Simulation summary

r2SCAN+rVV10 run on clean diamond(100)-(2×1) surface with symmetric dimers, etch step F2(g) → 2 F (each on 1 C) (F2 breaking its F-F bond), cell area 1.01 nm² (remark: its k-points omit Γ, so the gap may be too wide; r2SCAN+rVV10's magnetism here may be an artefact) finished: vacuum-aligned HOMO level of the starting slab = -5.95 eV, slab LUMO energy vs. vacuum before the reaction step = -4.12 eV
DLPNO-CCSD(T)/CBS//B3LYP-D4 plus ωB97M-V/SMD solvation run on the aqueous cleavage of the Si-H bond of SiH(GeH3)F-H (a cluster model of SiGe) by OH⁻, 3 further explicit waters, etchant at 1 mol/L, associative path (remark: this method missed its lab check; no saddle was found, so a constrained structure stands in for it) finished: relative free energy of TS2 at 25 °C (Si-H cleavage, separated reactants taken as zero) = 30.4 kJ/mol